Calculated properties

Formula, Space group, Method, Remark, Result
Hf2PtPd, P4/mmm, PET-MAD-S 1.6 (machine-learned potential), doubtful: it relaxed to a cell whose proportions differ from the given one's by over 8%, modulus of rigidity (Hill average) 25.53 GPa; VRH Young's modulus 72.41 GPa; Poisson's ratio (Hill) 0.418; aggregate compressional wave velocity VP 3.470 km/s; polycrystalline transverse sound velocity 1.299 km/s; Debye temperature from elastic constants 167.3 K
KRbH2F4, I422, DFT (PBEsol), -, modulus of rigidity (Hill average) 12.01 GPa; VRH Young's modulus 31.24 GPa; elastic stiffness c11 42.82 GPa; elastic stiffness c12 24.43 GPa; elastic stiffness c13 14.26 GPa
Ba₂LaHfO₆, No. 12, MACE-MPA-0 (machine-learned potential), -, modulus of rigidity (Hill average) 31.44 GPa; VRH Young's modulus 85.21 GPa; Poisson's ratio (Hill) 0.355; aggregate compressional wave velocity VP 4.572 km/s; polycrystalline transverse sound velocity 2.168 km/s; Debye temperature from elastic constants 282.0 K
TaMoNiAl, No. 216, EAM (force field), -, modulus of rigidity (Hill average) 30.83 GPa; VRH Young's modulus 85.14 GPa; elastic stiffness c11 135.5 GPa; elastic stiffness c12 110.7 GPa; elastic stiffness c44 55.70 GPa; Poisson's ratio (Hill) 0.381
Cs2AlH5, P4/mmm, PET-MAD-S 1.6 (machine-learned potential), -, modulus of rigidity (Hill average) 12.05 GPa; VRH Young's modulus 29.33 GPa; elastic stiffness c11 35.79 GPa; elastic stiffness c12 2.21 GPa; elastic stiffness c13 11.12 GPa; elastic stiffness c33 36.22 GPa
GaAl₂NP₂, No. 156, DFT (PBEsol), -, modulus of rigidity (Hill average) 51.83 GPa; VRH Young's modulus 133.2 GPa; elastic stiffness c11 172.5 GPa; elastic stiffness c12 65.00 GPa; elastic stiffness c13 56.89 GPa; elastic stiffness c33 231.8 GPa
ordered Mg₀.₂₅Cd₀.₂₅Zn₀.₅O, No. 38, PET-OMAD-S (machine-learned potential), -, modulus of rigidity (Hill average) 27.32 GPa; VRH Young's modulus 75.83 GPa; Poisson's ratio (Hill) 0.388; aggregate compressional wave velocity VP 5.395 km/s; polycrystalline transverse sound velocity 2.308 km/s; Debye temperature from elastic constants 326.8 K
FeNbF₆, No. 225, PET-OMat-S (machine-learned potential), -, modulus of rigidity (Hill average) 22.88 GPa; VRH Young's modulus 62.07 GPa; elastic stiffness c11 157.3 GPa; elastic stiffness c12 29.48 GPa; elastic stiffness c44 9.55 GPa; Poisson's ratio (Hill) 0.356
LiInO2, R-3m, MACE-MPA-0 (machine-learned potential), -, modulus of rigidity (Hill average) 42.75 GPa; VRH Young's modulus 111.4 GPa; elastic stiffness c11 219.6 GPa; elastic stiffness c12 78.11 GPa; elastic stiffness c13 34.90 GPa; elastic stiffness c33 143.0 GPa
BeMg₃Te₄, No. 8, PET-OMAD-S (machine-learned potential), -, modulus of rigidity (Hill average) 14.62 GPa; VRH Young's modulus 38.96 GPa; highest Γ-point phonon frequency of the simulation cell 434.6 1/cm; Poisson's ratio (Hill) 0.333; aggregate compressional wave velocity VP 3.786 km/s; polycrystalline transverse sound velocity 1.895 km/s
ordered Al₀.₅In₀.₅WO₄, No. 164, DFT (PBEsol), -, modulus of rigidity (Hill average) 25.92 GPa; VRH Young's modulus 64.90 GPa; elastic stiffness c11 130.7 GPa; elastic stiffness c12 58.96 GPa; elastic stiffness c13 18.70 GPa
CoSnCl6, R-3, DFT (r2SCAN), -, modulus of rigidity (Hill average) 22.63 GPa; VRH Young's modulus 55.24 GPa; elastic stiffness c11 54.07 GPa; elastic stiffness c12 12.01 GPa; elastic stiffness c13 24.08 GPa; elastic stiffness c33 78.02 GPa
ordered Zr₀.₅Ti₀.₅CoSi, No. 74, SevenNet-0 (machine-learned potential), -, "modulus of rigidity (Hill average) 40.08 GPa; VRH Young's modulus 110.2 GPa; highest Γ-point phonon frequency of the simulation cell 400.6 1/cm; energy of mixing ΔE_mix (reference states: ZrCoSi and TiCoSi, both in space group P4/nmm) 18.35 meV atom⁻¹; Poisson's ratio (Hill) 0.374; aggregate compressional wave velocity VP 5.729 km/s"
ordered Mg₀.₂₅Hg₀.₂₅Zn₀.₅Te₀.₇₅Se₀.₂₅, No. 8, SevenNet-0 (machine-learned potential), -, "modulus of rigidity (Hill average) 13.28 GPa; VRH Young's modulus 35.93 GPa; highest Γ-point phonon frequency of the simulation cell 255.7 1/cm; energy of mixing ΔE_mix (reference states: MgHgZn₂Se₄ and MgHgZn₂Te₄, both in space group I4̄2m) 7.934 meV atom⁻¹; Poisson's ratio (Hill) 0.353; aggregate compressional wave velocity VP 3.257 km/s"
Al₄Ga₂Sb₅As, No. 146, MACE-MPA-0 (machine-learned potential), -, modulus of rigidity (Hill average) 26.22 GPa; VRH Young's modulus 67.46 GPa; elastic stiffness c11 88.74 GPa; elastic stiffness c12 38.65 GPa; elastic stiffness c13 29.13 GPa; elastic stiffness c33 102.8 GPa
ordered Na₀.₅Li₁.₅SnO₃, No. 1, DFT (PBEsol), -, modulus of rigidity (Hill average) 29.28 GPa; VRH Young's modulus 76.59 GPa; highest Γ-point phonon frequency of the simulation cell 671.9 1/cm; Poisson's ratio (Hill) 0.308; aggregate compressional wave velocity VP 5.040 km/s; polycrystalline transverse sound velocity 2.654 km/s
K₂CdSnBi₂, No. 156, hybrid DFT (HSE06), -, modulus of rigidity (Hill average) 4.30 GPa; VRH Young's modulus 11.95 GPa; elastic stiffness c11 39.19 GPa; elastic stiffness c12 18.01 GPa; elastic stiffness c13 7.56 GPa; elastic stiffness c33 24.44 GPa
Mg₃HgZn₂S₂Se₄, No. 1, PET-OMat-S+D3(BJ) (machine-learned potential), -, "modulus of rigidity (Hill average) 18.47 GPa; VRH Young's modulus 49.90 GPa; highest Γ-point phonon frequency of the simulation cell 350.3 1/cm; energy of mixing ΔE_mix (reference states: Mg₂ZnSSe₂ and Hg₂ZnSSe₂, both in space group Imm2) 1.595 meV atom⁻¹; Poisson's ratio (Hill) 0.351; aggregate compressional wave velocity VP 4.218 km/s"
SrMgS₂O₈, No. 164, MACE-MPA-0 (machine-learned potential), -, modulus of rigidity (Hill average) 25.18 GPa; VRH Young's modulus 65.00 GPa; elastic stiffness c11 109.2 GPa; elastic stiffness c12 61.10 GPa; elastic stiffness c13 22.50 GPa; elastic stiffness c33 66.51 GPa
SnPbGe₂Si₂, No. 2, MACE-MPA-0 (machine-learned potential), -, "modulus of rigidity (Hill average) 19.66 GPa; VRH Young's modulus 51.99 GPa; highest Γ-point phonon frequency of the simulation cell 338.6 1/cm; energy of mixing ΔE_mix (reference states: SnGeSi and PbGeSi, both in space group C2/m) 9.340 meV atom⁻¹; Poisson's ratio (Hill) 0.322; aggregate compressional wave velocity VP 3.680 km/s"
BeTe, No. 136, DFT (r2SCAN), -, modulus of rigidity (Hill average) 25.93 GPa; VRH Young's modulus 67.16 GPa; energy difference ΔE with respect to the zincblende phase 70.22 meV atom⁻¹; Poisson's ratio (Hill) 0.295; aggregate compressional wave velocity VP 4.329 km/s
SbSeI, No. 186, PET-OMat-S+D3(BJ) (machine-learned potential), -, modulus of rigidity (Hill average) 12.18 GPa; VRH Young's modulus 31.15 GPa; elastic stiffness c11 50.28 GPa; elastic stiffness c12 21.35 GPa; elastic stiffness c13 12.07 GPa; elastic stiffness c33 29.78 GPa
ordered Mg₀.₇₅Hg₀.₂₅O, No. 47, DFT (PBEsol), -, modulus of rigidity (Hill average) 64.80 GPa; VRH Young's modulus 169.9 GPa; Poisson's ratio (Hill) 0.311; aggregate compressional wave velocity VP 6.047 km/s; polycrystalline transverse sound velocity 3.168 km/s; Debye temperature from elastic constants 476.5 K
RbAgSe, No. 129, DFT (PBEsol), -, modulus of rigidity (Hill average) 12.75 GPa; VRH Young's modulus 33.01 GPa; elastic stiffness c11 52.49 GPa; elastic stiffness c12 9.81 GPa; elastic stiffness c13 19.54 GPa
TiNbCSi, No. 25, PET-MAD-S 1.6 (machine-learned potential), -, modulus of rigidity (Hill average) 46.51 GPa; VRH Young's modulus 127.4 GPa; Poisson's ratio (Hill) 0.369; aggregate compressional wave velocity VP 6.452 km/s; polycrystalline transverse sound velocity 2.936 km/s; Debye temperature from elastic constants 409.7 K
ZrFe₅, No. 216, MACE-MPA-0 (machine-learned potential), -, modulus of rigidity (Hill average) 67.31 GPa; VRH Young's modulus 177.4 GPa; elastic stiffness c11 238.5 GPa; elastic stiffness c12 124.5 GPa; elastic stiffness c44 75.22 GPa; highest Γ-point phonon frequency of the simulation cell 296.8 1/cm
InAlO2, P63/mmc, DFT (r2SCAN), -, modulus of rigidity (Hill average) 102.2 GPa; VRH Young's modulus 255.2 GPa; elastic stiffness c11 341.4 GPa; elastic stiffness c12 94.57 GPa; elastic stiffness c13 45.47 GPa; elastic stiffness c33 470.9 GPa
Ba₂PbGeO₆, No. 4, MACE-MPA-0 (machine-learned potential), -, modulus of rigidity (Hill average) 23.13 GPa; VRH Young's modulus 60.03 GPa; Poisson's ratio (Hill) 0.298; aggregate compressional wave velocity VP 3.796 km/s; polycrystalline transverse sound velocity 2.037 km/s; Debye temperature from elastic constants 252.1 K
Cd4HgTe5, I-4, Stillinger-Weber (force field), -, modulus of rigidity (Hill average) 18.73 GPa; VRH Young's modulus 49.00 GPa; elastic stiffness c11 64.65 GPa; elastic stiffness c12 30.13 GPa; elastic stiffness c13 32.91 GPa; elastic stiffness c33 61.86 GPa
NbIr₂, No. 63, MACE-MPA-0 (machine-learned potential), -, modulus of rigidity (Hill average) 137.9 GPa; VRH Young's modulus 357.7 GPa; Poisson's ratio (Hill) 0.297; aggregate compressional wave velocity VP 5.322 km/s; polycrystalline transverse sound velocity 2.860 km/s; Debye temperature from elastic constants 379.9 K
LuAu₄, No. 139, PET-OMAD-S (machine-learned potential), -, modulus of rigidity (Hill average) 27.32 GPa; VRH Young's modulus 76.41 GPa; elastic stiffness c11 158.0 GPa; elastic stiffness c12 124.4 GPa; elastic stiffness c13 100.6 GPa; elastic stiffness c33 163.7 GPa
kesterite Cu₂ZnGeSe₄, -, DFT (PBEsol), -, modulus of rigidity (Hill average) 29.46 GPa; VRH Young's modulus 77.47 GPa; elastic stiffness c11 94.50 GPa; elastic stiffness c12 57.54 GPa; elastic stiffness c13 57.60 GPa; elastic stiffness c33 93.60 GPa